Computed values

Formula, Symmetry, System, Functional, Remark, Result
Pb8S3SeTe4, R-3m, -, r²SCAN50, -, theoretical width of the largest electronic gap close to EF 2.745 eV; theoretical E_gap (HOMO-LUMO) 2.745 eV
TiMnSb, P4/nmm, "(100) slab, t_film = 8.1 Å", BLYP, doubtful, electron work function 3.4 eV
Cr7Se8, C2/m, "point defect Te_Se (site 1 of 3), substituted fraction x = 1/16", PET-OMat-S (machine-learned potential), -, substitutional energy 0.6 eV
fcc palladium, -, "point defect Cu_Pd, substituted fraction x = 1/27", DFT-r2SCAN, -, unit cell dimension a 3.901 angstrom; average distance from the dopant site to its 12 nearest neighbors 2.730 angstrom; volume change per atom -0.743 %
Sc3NiCu2, Cmmm, "(010) surface, 6.7 Å film", DFT-PBEsol, -, specific surface energy 1.5 J/m²
La4In3, R-3, "(10-10) slab, t_film = 8.4 Å", DFT-r2SCAN, -, "near-Fermi-level density of states (DOS, window half-width ≈ 0.2 eV) 0.875 states/eV per atom"
ZrTiV2N4, R-3m, "point defect P_N (next to 3 Ti and 3 Zr), with 12.5% phosphorus", HISS, -, "near-Fermi-level density of states (DOS, window half-width ≈ 0.4 eV) 0.327 states/eV per atom"
Li3LuBr6, C2, "neutral point defect V_Li (site 3 of 3), pure-element reservoirs, 30-atom supercell", DFT-HSE06, doubtful: it includes the strain energy of another functional's geometry, energy of formation 4.8 eV
CaSc4Ga5, P4/mmm, "(110) slab, t_film = 9.5 Å", DFT-HSE06, -, electron work function 3.7 eV
Ag2SnS2Se, Cmc21, "(100) surface, 6.1 Å film", DFT-PBEsol, -, conduction band minimum below the vacuum level 4.3 eV
indium(III) antimonide-IV, Cmcm, "point defect Hf_In (site 1 of 2), substituted fraction x = 1/12", OFR2, doubtful: it includes the strain energy of another functional's geometry, substitutional energy 0.0 eV
MgPt3Ga3, R-3, "(10-11) surface, 11.0 Å film", HISS, -, theoretical bandgap 0.0 eV